Simulation summary

| formula | case | method | remark | smallest bond length d(Si–Ni) [Å] | longest Si–Ni bond [Å] | bond distance R(Si–Si) [Å] | Si–C bond length to the adsorbate [Å] |
|---|---|---|---|---|---|---|---|
| bare, unpassivated NiSi(010) (space group No. 62, Pnma setting, b shortest) | surface Si atom (bonded to 4 Ni and Si, and to C of the adsorbate; 0.2 Å above the adsorbate-free surface's top heavy atom) beside reacted AlEt3 (split into C4H10Al (on Ni) and C2H5 (on Si)), at a coverage of 0.89/nm² | r²SCAN+rVV10 | the thin slab distorts; the surface is metastable, as it has a lower form; other products may be lower | 2.32 | 2.48 | 2.47 | 1.91 |